Computed values

* Zr2HfMg2 (space group I4/mmm, tetragonal): G0W0@r²SCAN G0W0 electron lifetime at 2 eV 4.6 fs, mean free path for inelastic scattering of 2 eV electrons at the G0W0 level 1.6 nm, mean free path for inelastic scattering of 5 eV electrons at the G0W0 level 0.4 nm, G0W0 hole lifetime at 2 eV 3.0 fs, G0W0 hole inelastic mean free path at 2 eV 1.1 nm
* Zr4N3 (space group C2/m, monoclinic): r²SCAN r2SCAN resistivity of a square wire of width 8 nm at 300 K, including any spin-orbit correction 39.2 μΩ cm, Drude relaxation time at 300 K (r2SCAN, with any spin-orbit correction) 10.3 fs, phonon-limited resistivity at 77 K from the Ziman formula (r2SCAN, including any spin-orbit correction) 2.80 μΩ cm, ωp (r2SCAN + SOC correction, if any) 3.97 eV, temperature coefficient of the phonon-limited resistivity at 300 K (r2SCAN, with any spin-orbit correction) 0.428 % per K, resistivity anisotropy ρ_max/ρ_min (r2SCAN, with any spin-orbit correction) 1.70